Computed values

1. Co4CuSe8 (cobalt copper selenide) in F-43m, biaxial ε∥ = +1%, (111) plane: PET-OMat-S (machine-learned potential) energy relative to the unstrained structure 0.973 meV/atom, ⟨σ∥⟩ (tension positive) 0.822 GPa